Simulation summary

Q: What does a search for surface states (r2SCAN) give for rhombohedral AuYO2 (No. 166)?
A: The semilocal-DFT surface bandgap is 2.99 eV.

Task: estimate the a search for surface states (r2SCAN+rVV10) result for monoclinic Sn2MgAg2Cl8 (No. 12) (remark: may differ on a face or cut of like energy).
Answer: semilocal-DFT surface bandgap 3.27 eV

Task: estimate the a search for surface states (r2SCAN+rVV10) result for triclinic ordered ZnBe2Se0.5S2.5 (No. 1) (remark: may differ on a face or cut of like energy).
Answer: semilocal-DFT surface bandgap 3.19 eV

Task: estimate the a search for surface states (r2SCAN) result for layered perovskite strontium orthotitanate.
Answer: semilocal-DFT surface bandgap 2.36 eV